Computed values

vdW-DF-cx predicts that In2 O1 Ti6 (No. 225) (remark: doubtful: it includes the strain energy of another functional's geometry) has an energy of formation of -0.83 eV/atom. r²SCAN-L gives Cu3 Mg4 Pd1 (No. 123) an energy of formation of -0.24 eV/atom. DFT-r2SCAN predicts that RhFeBi2O8 (Cmmm) has an energy of formation of -1.07 eV/atom. rMS-RPBEl predicts that HfPd2NiGe2 (P-4m2) (remark: doubtful: it includes the strain energy of another functional's geometry) has an energy of formation of -0.39 eV/atom. MACE-MPA-0 (machine-learned potential) predicts that Ir3 Mn1 Pd1 (No. 44) (remark: not the ground state) has an energy of formation of -0.02 eV/atom. DFT (LDA) predicts that Nb1 Si2 Ti3 (No. 42) (remark: doubtful: it includes the strain energy of another functional's geometry) has an energy of formation of -0.71 eV/atom. DFT (LDA) predicts that Hf4AlC2Se (P-6m2) (remark: doubtful: it includes the strain energy of another functional's geometry) has an energy of formation of -1.00 eV/atom. DFT-PBEsol gives Cu1 La4 O7 (No. 12) an energy of formation of -3.07 eV/atom. DFT-r2SCAN gives Br6 Ca1 Rb1 Sb1 (No. 163) an energy of formation of -1.66 eV/atom. optB88-vdW gives Mg1 Pb1 Se6 Sn4 (No. 10) an energy of formation of -0.68 eV/atom. PET-OMat-S (machine-learned potential) predicts that C1 Ge1 La1 Mn2 Si1 (No. 99) has an energy of formation of -0.44 eV/atom. r²SCAN+rVV10 gives Al1 Cu1 Pt1 (No. 74) (remark: doubtful: it includes the strain energy of another functional's geometry) an energy of formation of -0.47 eV/atom. DFT-PBEsol gives Co1 O2 Zn1 (No. 47) an energy of formation of -0.94 eV/atom. DFT (LDA) predicts that Mg2NF (I41/amd) (remark: doubtful: it includes the strain energy of another functional's geometry) has an energy of formation of -2.06 eV/atom. DFT-r2SCAN gives N2 O5 Zr4 (No. 108) an energy of formation of -3.14 eV/atom. SCAN predicts that La5As3 (P63/mcm) (remark: doubtful: it includes the strain energy of another functional's geometry) has an energy of formation of -1.24 eV/atom. SCAN+rVV10 gives Se4 Ta1 Te2 Ti2 (No. 156) an energy of formation of -0.84 eV/atom. PET-MAD-S 1.6+D3(BJ) (machine-learned potential) gives GeF4 (C2/c) an energy of formation of -2.54 eV/atom. SevenNet-l3i5 (machine-learned potential) gives Mg2 Pb1 Se4 Zn1 (No. 6) an energy of formation of -0.87 eV/atom. DFT-PBEsol predicts that alpha-Sr2VO4 has an energy of formation of -2.89 eV/atom. BLYP gives MgRh4In3 (Cmmm) (remark: doubtful: it includes the strain energy of another functional's geometry) an energy of formation of -0.35 eV/atom. DFT (LDA) predicts that ordered LiTaSe1.5S0.5 (No. 156) has an energy of formation of -1.18 eV/atom. RPA@r²SCAN predicts that F1 Sc1 Se1 (No. 12) has an energy of formation of -2.79 eV/atom. DFT-HSE06 predicts that B1 Ni6 Sc2 (No. 225) has an energy of formation of -0.50 eV/atom. DFT-r2SCAN predicts that Co6 Fe5 Ga1 (No. 65) has an energy of formation of -0.25 eV/atom. MACE-MPA-0 (machine-learned potential) predicts that Mn4CoIr3 (I4/mmm) has an energy of formation of -0.17 eV/atom. DFT-r2SCAN predicts that Ag1 Se8 Y5 (No. 82) has an energy of formation of -1.92 eV/atom. DFT-r2SCAN predicts that Ag2 Cu1 Ni5 Ru4 (No. 8) (ordered Cm structure with 33% unlike-atom pairs) has an energy of formation of 0.38 eV/atom. r²SCAN+rVV10 predicts that ordered GeS0.5Se1.5 (No. 6) has an energy of formation of -0.21 eV/atom. r²SCAN+rVV10 gives SnWS4 (R3m) an energy of formation of -0.64 eV/atom. DFT-PBEsol predicts that Si4 Ti2 V1 Zr1 (No. 47) has an energy of formation of -0.52 eV/atom. DFT-PBEsol gives Co7 Ni1 (No. 139) (remark: doubtful: it relaxed to a cell whose proportions differ from the given one's by over 8%) an energy of formation of 0.11 eV/atom.